Calculated properties

[DFT-PBE] Tl4Cu3F12 (P-1, No. 2): magnetic moment = 0.05 μB per atom
[HSE06 with spin-orbit coupling] Sr2HfS4 (I4/mmm): calculated energy gap = 1.34 eV
[DFT-PBE] Cs3Au5Zn (P4/mmm, No. 123), no spin: V/N = 45.0 Å3/atom
[DFT-r2SCAN] NaMn2As2 (P-3m1, No. 164): V/N = 21.3 Å3/atom
[DFT-PBE] NaAu (Fm-3m, No. 225): V/N = 27.6 Å3/atom
[PBEsol+DMFT at 600 K, paramagnetic] LiCrTiO4 (Imma, No. 74): largest instantaneous local magnetic moment along one axis from DMFT = 3.06 μ_B, largest PM-state long-lived site magnetic moment along one axis calculated with DMFT = 2.9 μ_B, paramagnetic DFT+DMFT gap = 2.4 eV
[r2SCAN+U] Fe5(PO4)3(OH) (P2_1, No. 4): V/N = 10.4 Å3/atom
[r2SCAN+rVV10] Cs3SnF5 (Pc, No. 7): calculated energy gap = 4.47 eV
[DFT-r2SCAN] BaRh6Sb4 (I4mm, No. 107): magnetic moment = 0.00 μB per atom
[r2SCAN+rVV10] SrNi2F6 (P-31m): formation energy from the elements = -2.92 eV/atom
[DFT-HSE06] OsPS (P2_1/c, No. 14): calculated energy gap = 1.68 eV
[r2SCAN+rVV10] PrZnSb2 (P4/nmm, No. 129): crystallographic density D_x = 7.26 g/cm3, signed distance to the hull of all other phases (positive above) = 87 meV atom⁻¹, DOS(E_F) = 0.42 per eV per atom
[r2SCAN+rVV10] Ni3Si2O5(OH)4 (P31m, No. 157): formation energy from the elements = -1.81 eV/atom
[r2SCAN+rVV10] Ca2CrRuO6 (P21/c): maximum local moment m_max = 2.15 μ_B, magnetisation μ_0M = 0.00 T, energy advantage of parallel spin alignment over the best alternative arrangement = -212 meV per magnetic atom
[DFT-PBE] Y2Zr5O13 (P1, No. 1): crystallographic density D_x = 5.72 g/cm3, signed distance to the hull of all other phases (positive above) = 5 meV atom⁻¹, atomization energy per atom = 7.47 eV/atom
[r2SCAN+rVV10] CeCuF6 (C2/m, No. 12): crystallographic density D_x = 3.86 g/cm3, signed distance to the hull of all other phases (positive above) = 78 meV atom⁻¹, atomization energy per atom = 4.84 eV/atom
[DFT-r2SCAN] Sr2CmTaO6 (R3, No. 146): V/N = 14.8 Å3/atom
[DFT-r2SCAN] Sc2RuCu (Fm-3m, No. 225): crystallographic density D_x = 6.39 g/cm3, signed distance to the hull of all other phases (positive above) = 15 meV atom⁻¹, atomization energy per atom = 5.04 eV/atom, DOS(E_F) = 0.56 per eV per atom
[r2SCAN+rVV10] NaPbI3 (R3c, No. 161): crystallographic density D_x = 5.06 g/cm3, signed distance to the hull of all other phases (positive above) = 29 meV atom⁻¹, atomization energy per atom = 2.72 eV/atom
[r2SCAN+U] Mn5VO8 (Cm, No. 8): V/N = 11.3 Å3/atom
[r2SCAN+U] LiMnWCl6 (R3, No. 146): crystallographic density D_x = 3.69 g/cm3
[DFT-r2SCAN] Ta2WB2 (P4/mbm): V/N = 12.2 Å3/atom
[r2SCAN+U] KBiFe2O5 (R3, No. 146): magnetic moment = 0.00 μB per atom
[DFT-PBE] MnFeIr4 (P4/mmm, No. 123): maximum local moment m_max = 2.73 μ_B, magnetisation μ_0M = 0.00 T, unsigned degree of spin polarisation at E_F = 0.0 %, energy advantage of parallel spin alignment over the best alternative arrangement = -217 meV per magnetic atom